Computed values

RPBE + dilute-defect thermodynamics gives a single additional Nb atom in tetragonal NbAl3 (I4/mmm) (having taken the site of one Al, which it pushed off, D022 structure) (remark: not checked against measurements; may not be converged with the cell's size) an effective energy of formation of the defect at low temperature, stoichiometric crystal of 5.86 eV.